According to r²SCAN, a Zn atom (bonded to 4 O at 1.92 to 2.12 Å) in amorphous InGaZnO4 (cooled at 270 K/ps) (defect-free, quenched sample 5) (remark: such values missed their lab check; a learned potential made the glass) has a quadrupole coupling C_Q of ⁶⁷Zn of 25.0 MHz and a field-gradient asymmetry η of 0.55.